Task: estimate the DFT-r2SCAN result for the (010) face of Ge9C [Cm] (3.9 Å thick film).
Answer: surface energy 0.84 J/m2

Task: estimate the MACE-MPA-0 (machine-learned potential) result for the (11-20) face of RuCo3 [P-6m2] (7.7 Å thick film).
Answer: surface energy 2.55 J/m2